First-principles data

r²SCAN-D4/SMD//B3LYP-D4 run on aqueous cleavage of the Si-Si bond of SiH2-SiH2 in the ring SiH2(SiH2)5 (a cluster model of amorphous silicon) by water, 3 further explicit waters, in pure water, associative path (remark: this method missed its lab check; in ωB97M-V/SMD it lies below a neighboring minimum, so is no barrier from that side) finished: Gibbs activation energy ΔG‡ of TS1 measured from the separate reactants (2 H transfers with formation of the Si-O bond, 25 °C) = 101.9 kJ/mol, free energy of the third transition state (2 hydrogen transfers) relative to the isolated reactants at 25 °C = 90.2 kJ/mol
PBE0-D3(BJ) run on gaseous TiMe2 finished: molecular dipole = 1.81 D, highest occupied molecular orbital eigenvalue, ε_HOMO = -5.02 eV, calculated H-L gap = 3.59 eV, vibrational zero-point energy = 174.7 kJ/mol, S⦵(298 K) = 329 J/(mol K), harmonic frequency of the mode with the highest IR intensity = 529 cm⁻¹
rev-vdW-DF2 run on CH2N/Cu(111) adsorption system (remark: this method missed its lab check) finished: E_form (ref. CH4(g), NH3(g), H2(g)) = 2.07 eV
scalar-relativistic CCSD(T) run on an isolated pair of neutral Na and W atoms, lowest electronic state found, relative to the separate atoms (remark: not checked against measurements; lacks spin-orbit coupling, which matters here) finished: pair interaction energy at an interatomic distance of 1.5 Å = 12.82 eV
PBEsol on r²SCAN+rVV10 geometries run on perovskite modification of SrTiO3, (111) film at -1% biaxial strain, space group C2/c, pseudocubic axes a ≤ b ≤ c (remark: this method missed its lab check; its symmetry isn't settled) finished: optical relative permittivity parallel to a = 6.30, ε^∞_bb = 6.30, high-frequency dielectric constant along c = 6.30
HSE06 on r²SCAN geometries run on reduced-density amorphous InGaZnO4 (ρ = 5.24 g cm⁻³), Zn atom (bonded to 4 O; 3.16 Å from the defect) at interstitial H (charge -1; as H on metal; nearest metals Ga at 1.6 Å, Zn at 3.1 Å, Zn at 3.2 Å, Ga at 3.2 Å and Zn at 3.3 Å) (remark: such values missed their lab check; a learned potential made the glass; usually not the lowest form at this charge) finished: ⁶⁷Zn NQCC (C_Q) = 23.1 MHz
PBEsol run on supported Cu4 cluster on SiO2(101) in the α-cristobalite phase (NH2 density 4.9 nm⁻²), lowest form found, unreacted with the surface (remark: the same calculation in r2SCAN+rVV10 missed its lab check; may include a change of the surface itself; the surface is metastable, as it has a lower form; the flat form isn't level) finished: energy gain per atom on clustering of isolated adatoms (positive if clustering is favourable) = 1.26 eV, E_(N−1) + E_1 − E_N (adsorbed clusters and isolated adatom) = 1.89 eV, excess energy per atom relative to the bulk metal = 1.76 eV, average binding energy per atom of the supported cluster, free-atom reference (positive = bound) = 2.32 eV, energy to split into supported clusters of 2 and 2 atoms = 1.17 eV
PBEsol ΔSCF on r²SCAN+rVV10 geometries run on Ru(0001) with one hcp-bound O atom per four top-layer Ru atoms (2×2 periodicity), Si atom (in C6H14NSi; bonded to N, and to O and 2 Ru of the surface) of reacted SiH3(NiPr2) (split into C6H14NSi (on O and Ru) and 3 × H (on Ru)), coverage 0.99 per nm² (remark: its lab check passed, but had no case like this; other products may be lower) finished: binding energy of the Si 2p3/2 photoemission line (zero at the Fermi level, calibrated using one measured line) = 100.02 eV
HSE06 on r²SCAN geometries run on amorphous InGaZnO_x (In/Ga/Zn molar ratio 1/3/6), Zn atom (neighbours O at 1.97, 1.99, 2.00 and 2.03 Å; nearest metal Zn at 2.82 Å; 2.4 Å from the defect) at an O vacancy (charge +1; the missing O was bonded to 2 Ga and 1 Zn; nearest metals Ga at 1.1 Å, Ga at 2.1 Å, Zn at 2.4 Å, Zn at 3.1 Å and Zn at 3.6 Å) (remark: not checked against measurements; a learned potential made the glass; the isotropic part lacks core polarization; this form is never the stable one in HSE06) finished: ⁶⁷Zn Fermi contact coupling constant = -5.7 MHz, ⁶⁷Zn hyperfine principal value (smallest in magnitude) = -5.5 MHz, principal value of A(⁶⁷Zn) with the second-largest magnitude = -5.8 MHz, principal value of A(⁶⁷Zn) with the largest magnitude = -5.9 MHz
r²SCAN run on NbAl3 [I4/mmm], D022 structure, in tension along [110], other stresses relaxed finished: [001] lateral strain at a longitudinal tensile strain of 15% = -2.6 %, [001] lateral strain at a longitudinal tensile strain of 17.5% = -3.2 %, [001] lateral strain at a longitudinal tensile strain of 20% = -3.9 %, [001] lateral strain at a longitudinal tensile strain of 22.5% = -4.6 %, [001] lateral strain at a longitudinal tensile strain of 25% = -6.6 %
PBEsol run on indium-doped ZrO2 in the polar Pca2_1 phase, In on 6.25% of cation sites with compensating V_O on 1.56% of O sites, (001) film at 0% biaxial strain, one quasi-random Zr30In2O63 cell (remark: not checked against measurements) finished: one third of the trace of the static dielectric tensor at fixed strain = 25.9, out-of-plane static dielectric constant at fixed strain = 28.0, average ion-clamped dielectric constant ε_∞ = 5.46, clamped static relative permittivity along a (long axis) = 22.1, static dielectric tensor component ε_22 at constant strain = 27.7, ε_c at fixed strain (static, polar axis) = 28.0
r²SCAN run on Al-terminated θ-CuAl2(110) / 7 atomic planes of N-terminated rock-salt TaN(111) / Al-terminated θ-CuAl2(110) junction, listed from the bottom up, matched at 3:7:3 surface cells, strained by up to 2.1%, each crystal's close-packed rows turned from the last one's by 17° then 17° (remark: this method missed its lab check; an idealized interface) finished: work of adhesion between TaN and upper CuAl2 = 0.83 J m⁻²
r²SCAN+rVV10 with HSE06 band edges run on ZnTe, Zn-site As (remark: spin-orbit coupling matters here, and is left out; a charge may not be stable) finished: E(1+/0) - E_VBM = 1.23 eV, E_CBM - E(1+/0) = 1.09 eV, E(0/1-) - E_VBM = 1.43 eV, E_CBM - E(0/1-) = 0.89 eV, E(1-/3-) - E_VBM = 2.18 eV, E_CBM - E(1-/3-) = 0.14 eV; vs experiment: ZnTe (F-43m): defect level above the valence band 79 meV (for As, acceptor)
B2GP-PLYP-D3(BJ)//ωB97X-D3(BJ) run on gaseous As(OMe)3, name: trimethoxyarsine (remark: not checked against measurements; the ion is at best metastable) finished: adiabatic electron affinity (AEA) = -0.33 eV, VDE of the anion = 1.75 eV
PBEsol on HSE06 geometries run on GaN, Ga-site Co, charge -1, spin 3/2, about C3v symmetry, nucleus: Ga with 4 N at 1.92 to 1.96 Å, 3.16 Å from the atom with the most spin, mean of 3 alike (remark: the isotropic part lacks core polarization) finished: A_iso(⁶⁹Ga) = 2.35 MHz, axial hyperfine coupling constant b of ⁶⁹Ga (with A∥ = a + 2b) = 0.52 MHz
r²SCAN ΔSCF on r²SCAN+rVV10 geometries run on uncovered (110) face of molybdenum, C atom (bonded to 3 H and C) of intact adsorbed BuNH2, coverage 0.89 per nm² (remark: its lab check passed, but had no case like this; the hole is probably overscreened in this small cell) finished: binding energy of the C 1s photoemission line (zero at the Fermi level, calibrated using one measured line) = 284.96 eV
r²SCAN-D4//ωB97X-D3(BJ) run on gas-phase dissociation Ti(NMe2)(OH)3 → Ti(OH)3 + NMe2 (remark: not checked against measurements) finished: 0 K bond dissociation energy = 3.09 eV
r²SCAN run on Si [Fd-3m], ordered alloy with Be on 1 of 16 Si sites, neutral Si15Be cell of symmetry F-43m, in tension along [111], other stresses relaxed finished: shortest interatomic distance d(Si–Si) at the highest stress for pairs that were neighbours before straining = 2.37 Å, longest Si–Si bond length at peak stress (bonds as defined in the unstrained crystal) = 2.78 Å, minimum Si–Be distance at maximum stress among atoms that are neighbors in the unstrained crystal = 2.37 Å, largest separation of initially neighbouring silicon and beryllium atoms at the highest stress reached = 2.55 Å
HSE06 on r²SCAN+rVV10 geometries run on layered hexagonal (held flat) AlN with La on 8.33% of the cation sites, clamped to the wurtzite phase's (0001) plane at -3% biaxial strain, one quasi-random Al44La4N48 cell (remark: this method missed its lab check) finished: calculated band gap E_g (counting any defect levels) = 3.20 eV
ωB97X-V run on the product complex of the gas-phase reaction WF6 + Si(OSiH3)3 → WF5 + SiF(OSiH3)3, doublet; second reactant: a molecular model of an E′ centre, which is a threefold Si with an unpaired electron; surface modeled: silica finished: length of the additional W-O bond between the two reactants = 2.20 Å, W-O Mayer bond order (extra bond between the reactants) = 0.36, q_Hirshfeld (first reactant fragment) = -0.30 e, spin density summed over the first reactant's atoms = 0.97
B2GP-PLYP-D3(BJ)//ωB97X-D3(BJ) run on gas-phase dissociative electron attachment e⁻ + BMe2I → BMe2⁻ + I (remark: not checked against measurements) finished: thermochemical onset at 0 K = 3.70 eV
RPBE at r²SCAN's lattice run on 4H-SiC, Si-site B adjacent to C-site Cl, 4H polytype, charge 0, C1 symmetry finished: mean separation of the defect's boron atom from 3 neighbouring carbon atoms = 1.644 Å
rev-vdW-DF2 run on dissociation step *Rh(CH2CHCH2)(CH2CHCH) → *Rh(CH2CHCH2) + *CH2CHCH on the (211) facet of Rh (remark: this method puts whole depositions too far uphill) finished: Δ_rE for separately adsorbed species = -0.04 eV
ωB97M-V//ωB97X-D3(BJ) run on gaseous ScCl2 finished: lowest-energy spin multiplicity = 2